Computed values

| Compound | Space group | Case | Theory | Remark | Result |
|---|---|---|---|---|---|
| A15 Mo3Os | Pm-3n | r2SCAN structure | LAK + Boltzmann transport with a constant mean free path | the same calculation in r2SCAN missed its lab check; the mean Hall coefficient's sign depends on the scattering that is assumed | ordinary Hall effect (OHE) coefficient at 295 K (weak field, negative for electrons) 0.225 ×10⁻¹⁰ m³/C |
| L12 Ir₃V | - | r2SCAN structure | LAK + Boltzmann transport with a constant relaxation time | the same calculation in r2SCAN missed its lab check on Hall coefficients for a constant mean free path | ordinary Hall effect (OHE) coefficient at 295 K (weak field, negative for electrons) 3.34 ×10⁻¹⁰ m³/C |
| Ag₂CdMg | Fm3̄m | r2SCAN structure | HSE06 + Boltzmann transport with a constant mean free path | the same calculation in r2SCAN missed its lab check | ordinary Hall effect (OHE) coefficient at 295 K (weak field, negative for electrons) 0.600 ×10⁻¹⁰ m³/C |
| Ca₂CdPd₂ | Immm | r2SCAN structure, axes a < b < c | PBEsol + Boltzmann transport with a constant relaxation time | the same calculation in r2SCAN missed its lab check on Hall coefficients for a constant mean free path | ordinary Hall coefficient R0 at 295 K in a weak field parallel to a (negative for electron-like carriers) -1.06 ×10⁻¹⁰ m³/C; normal Hall coefficient at 295 K (low field along b, negative for n-type conduction) -0.940 ×10⁻¹⁰ m³/C; low-field ordinary Hall coefficient RH at 295 K for B ∥ c -1.34 ×10⁻¹⁰ m³/C; direction-averaged ordinary low-field Hall coefficient RH at 295 K (negative for electrons) -1.11 ×10⁻¹⁰ m³/C |
| Br₂La₂P | P3̄m1 | r2SCAN structure | r2SCAN+SOC + Boltzmann transport with a constant mean free path | the same calculation in r2SCAN missed its lab check; without dispersion, so weakly bound layers or chains may lie too far apart; so anisotropic that a polycrystal's value can lie far from the mean; numerically unsure, as it hardly conducts in one direction | ordinary Hall coefficient R0 at 295 K in a weak field parallel to a (negative for electron-like carriers) -4.61 ×10⁻¹⁰ m³/C; low-field ordinary Hall coefficient RH at 295 K for B ∥ c -9.09 ×10⁻¹⁰ m³/C; direction-averaged ordinary low-field Hall coefficient RH at 295 K (negative for electrons) -6.10 ×10⁻¹⁰ m³/C |
| Si₃Y₅ | P6₃/mcm | r2SCAN structure | PBEsol + Boltzmann transport with a constant mean free path | the same calculation in r2SCAN missed its lab check | ordinary Hall coefficient R0 at 295 K in a weak field parallel to a (negative for electron-like carriers) -7.10 ×10⁻¹⁰ m³/C; low-field ordinary Hall coefficient RH at 295 K for B ∥ c -31.4 ×10⁻¹⁰ m³/C; direction-averaged ordinary low-field Hall coefficient RH at 295 K (negative for electrons) -15.2 ×10⁻¹⁰ m³/C |
| Ga₂Ni₃Y | P6/mmm | r2SCAN structure | LAK + Boltzmann transport with a constant mean free path | the same calculation in r2SCAN missed its lab check; the mean Hall coefficient's sign depends on the scattering that is assumed; so anisotropic that a polycrystal's value can lie far from the mean | ordinary Hall coefficient R0 at 295 K in a weak field parallel to a (negative for electron-like carriers) -2.50 ×10⁻¹⁰ m³/C; low-field ordinary Hall coefficient RH at 295 K for B ∥ c -6.05 ×10⁻¹⁰ m³/C; direction-averaged ordinary low-field Hall coefficient RH at 295 K (negative for electrons) -3.68 ×10⁻¹⁰ m³/C |
| PdAsSe | P213 | r2SCAN structure | LAK + Boltzmann transport with a constant relaxation time | the same calculation in r2SCAN missed its lab check on Hall coefficients for a constant mean free path; the mean Hall coefficient's sign depends on the scattering that is assumed | ordinary Hall effect (OHE) coefficient at 295 K (weak field, negative for electrons) -3.77 ×10⁻¹⁰ m³/C |
| rammelsbergite (As₂Ni) | Pnnm | r2SCAN structure, axes c < a < b | HSE06 + Boltzmann transport with a constant mean free path | the same calculation in r2SCAN missed its lab check; the mean Hall coefficient's sign depends on the scattering that is assumed | ordinary Hall coefficient R0 at 295 K in a weak field parallel to a (negative for electron-like carriers) -0.964 ×10⁻¹⁰ m³/C; normal Hall coefficient at 295 K (low field along b, negative for n-type conduction) -0.887 ×10⁻¹⁰ m³/C; low-field ordinary Hall coefficient RH at 295 K for B ∥ c -7.55 ×10⁻¹⁰ m³/C; direction-averaged ordinary low-field Hall coefficient RH at 295 K (negative for electrons) -3.13 ×10⁻¹⁰ m³/C |
| Al₃Pt₂ | P3̄m1 | r2SCAN structure | r2SCAN+SOC + Boltzmann transport with a constant mean free path | the same calculation in r2SCAN missed its lab check | ordinary Hall coefficient R0 at 295 K in a weak field parallel to a (negative for electron-like carriers) 4.14 ×10⁻¹⁰ m³/C; low-field ordinary Hall coefficient RH at 295 K for B ∥ c 4.98 ×10⁻¹⁰ m³/C; direction-averaged ordinary low-field Hall coefficient RH at 295 K (negative for electrons) 4.42 ×10⁻¹⁰ m³/C |
| B₂Ni₃Zn | C2/m | r2SCAN structure, axes b < c < a | PBEsol + Boltzmann transport with a constant relaxation time | the same calculation in r2SCAN missed its lab check on Hall coefficients for a constant mean free path | direction-averaged ordinary low-field Hall coefficient RH at 295 K (negative for electrons) 0.812 ×10⁻¹⁰ m³/C |
| Cu3Au-type Pt₃Zn | - | r2SCAN structure | PBEsol + Boltzmann transport with a constant mean free path | the same calculation in r2SCAN missed its lab check | ordinary Hall effect (OHE) coefficient at 295 K (weak field, negative for electrons) 0.568 ×10⁻¹⁰ m³/C |